DFT results

When MnSc2NpO8 (space group Cmmm) is calculated with r2SCAN+U, the magnetization M is 0.0 μ_B/atom.